surface decomposition of CH₃CH* to CH₃C* + H* on the Si termination of Mo₃Si(110)
functional: harmonic transition-state theory on r²SCAN+rVV10//rev-vdW-DF2
remark: the same calculation in rev-vdW-DF2 missed its lab check on barriers
log10 of the forward rate constant in s⁻¹ (200 °C): 8.8
log10 of the forward rate constant in s⁻¹ (300 °C): 9.6
log10 of the forward rate constant in s⁻¹ (400 °C): 10.1
log10 of the backward rate constant in s⁻¹ (300 °C, per site at unit coverages): 11.1

the reaction CH3OH* → CH3* + OH* on Rh(111) precovered with 6.0 Cl per nm², 1.01 nm² cell
functional: harmonic transition-state theory on r²SCAN+rVV10//rev-vdW-DF2
remark: the same calculation in rev-vdW-DF2 missed its lab check on clean surfaces' barriers; the slab's lower magnetic state isn't used
log10 of the forward rate constant in s⁻¹ (200 °C): -7.3
log10 of the forward rate constant in s⁻¹ (300 °C): -3.9
log10 of the forward rate constant in s⁻¹ (400 °C): -1.5
log10 of the backward rate constant in s⁻¹ (300 °C, per site at unit coverages): -2.2
log10 of the reaction probability per collision from the gas (300 °C, if the layer doesn't block it): -12.8

the reaction Ir(Me-amd)(CO)2* → Ir(CH3NC(CH3)NCH2)(CO)2* + H* on Ir(111), Me-amd: N,N'-dimethylacetamidinate
functional: harmonic transition-state theory on optB88-vdW//rev-vdW-DF2
remark: the same calculation in rev-vdW-DF2 missed its lab check on barriers; the barrier may be too low, as DFT didn't follow the whole path
log10 of the forward rate constant in s⁻¹ (200 °C): 5.6
log10 of the forward rate constant in s⁻¹ (300 °C): 6.3
log10 of the forward rate constant in s⁻¹ (400 °C): 6.8
log10 of the backward rate constant in s⁻¹ (300 °C, per site at unit coverages): 5.8
log10 of the reaction probability per collision from the gas (300 °C): 0.0

the reaction CH2C(CH)CH2* + O* → CH2C(C)CH2* + OH* on Ru(10-15)
functional: harmonic transition-state theory on RPBE//rev-vdW-DF2
log10 of the forward rate constant in s⁻¹ (200 °C, per site at unit coverages): -4.0
log10 of the forward rate constant in s⁻¹ (300 °C, per site at unit coverages): -1.0
log10 of the forward rate constant in s⁻¹ (400 °C, per site at unit coverages): 1.1
log10 of the backward rate constant in s⁻¹ (300 °C, per site at unit coverages): -4.6

decomposition of surface-bound CHNH to surface-bound CNH and hydrogen adatom on Mo(110)
functional: harmonic transition-state theory on r²SCAN+rVV10//rev-vdW-DF2
remark: the same calculation in rev-vdW-DF2 missed its lab check on barriers
log10 of the forward rate constant in s⁻¹ (200 °C): 2.2
log10 of the forward rate constant in s⁻¹ (300 °C): 4.2
log10 of the forward rate constant in s⁻¹ (400 °C): 5.6
log10 of the backward rate constant in s⁻¹ (300 °C, per site at unit coverages): 2.3

BN* → B* + N* on the Si-terminated PtSi(011) surface (b < a < c setting)
functional: harmonic transition-state theory on rev-vdW-DF2
remark: this method missed its lab check on barriers; the surface itself rearranges; the barrier may be far too high, as the path may not begin at the reactant's lowest pose
log10 of the forward rate constant in s⁻¹ (200 °C): -16.2
log10 of the forward rate constant in s⁻¹ (300 °C): -11.1
log10 of the forward rate constant in s⁻¹ (400 °C): -7.5